DFT results

| Formula | Symmetry | System | Method | Remark | ΔE_sub [eV] |
|---|---|---|---|---|---|
| WZr2Ge2 | P4/mbm | Nb at the Zr position (Nb_Zr), 1-in-12 replacement | DFT-PBEsol | - | 0.99 |
| Al2Pd | Fm-3m | Pt at the Al position (Pt_Al), 1-in-32 replacement | DFT-r2SCAN | doubtful | 0.62 |
| AlTiN2 | I-42d | Ga at the Al position (Ga_Al), 1-in-8 replacement | PET-OMat-S (machine-learned potential) | - | 1.93 |
| Sc2In3AlN6 | P31m | P substituting for N (next to 3 In and 1 Sc), 1 in 18 | DFT-HSE06 | doubtful: it includes the strain energy of another functional's geometry | 1.43 |
| Al2PdPtBa | Cmme | Rb at the Ba position (Rb_Ba), 1-in-6 replacement | DFT-PBEsol | - | 1.89 |
| Al3Rh | P63/mmc | Ga at the Al position (Ga_Al) (3-fold site), 1-in-24 replacement | DFT-HSE06 | - | 0.40 |
| rock-salt ScS | Fm-3m | Ge substituting for Sc, 1 in 16 | DFT-PBEsol | - | 4.01 |
| 2H-NbS2 | - | Ga at the Nb position (Ga_Nb), 1-in-8 replacement | r²SCAN-L | doubtful: it includes the strain energy of another functional's geometry | 3.73 |
| SrO2 | Cmcm | La at the Sr position (La_Sr), 1-in-12 replacement | WC | doubtful: it includes the strain energy of another functional's geometry | -1.65 |
| diamond cubic Sn | - | Lu at a substitutional site (Lu_Sn), 1-in-32 replacement | DFT-PBEsol | doubtful | 1.02 |
| Sn5SrTe6 | C2/m | Ga at the Sn position (Ga_Sn) (site 3 of 3), 1-in-15 replacement | DFT-r2SCAN | doubtful | 0.35 |
| Ti2C | I41/amd | O at the C position (O_C), 1-in-8 replacement | MACE-MPA-0 (machine-learned potential) | - | -3.07 |
| Mo2S3Te | Pmm2 | Bi substituting for Mo (site 4 of 4), 1 in 8 | DFT-HSE06 | doubtful: it includes the strain energy of another functional's geometry | 5.82 |
| Co3RhSb12 | R-3 | Pb at the Sb position (Pb_Sb) (next to 1 Co, 1 Rh and 2 Sb), 1-in-24 replacement | DFT-r2SCAN | doubtful | 0.83 |
| Mo4WNb2 | R3m | Mn at the Mo position (Mn_Mo) (next to 4 Mo and 4 Nb), 1-in-16 replacement | BEEF-vdW | doubtful: it includes the strain energy of another functional's geometry | 0.48 |
| SnHf2S5Se | P3m1 | Br at the Se position (Br_Se), 1-in-4 replacement | rev-vdW-DF2 | - | -0.30 |